Simulation summary

SrGe2P2 (R-3m) (+1.5% uniaxial strain along [0001], other dimensions held) was studied in DFT (LDA), where its N(E) within ~0.2 eV of EF equals 0.072 states/eV per atom.

La3ScPt4 (P4/mmm, no. 123) was studied in DFT-PBEsol, where its second-order elastic constant C44 equals 18.41 GPa, its Hill-averaged Poisson ratio equals 0.403, its aggregate compressional wave velocity VP equals 3.375 km s⁻¹, its polycrystalline shear wave velocity equals 1.362 km s⁻¹ and its elastic Debye temperature θD equals 164.6 K.

Within DFT (r2SCAN), KFeO6Cl (P312, no. 149) (5 GPa) is found to have a V/N of 11.9 Å³/atom.

Within HSE06+D3, TiSn3SSe7 (P3m1) (-1.5% biaxial strain in the (0001) plane) is found to have a V/N of 24.7 Å³/atom.